{"formula": "orthorhombic V6Mo3Al2Zn", "sg": "Immm, orthorhombic", "xc": "LDA", "remark": "doubtful: it includes the strain energy of another functional's geometry", "energy of mixing from V2MoAl and V2MoZn in the Fm-3m structure [meV/atom]": -1.173}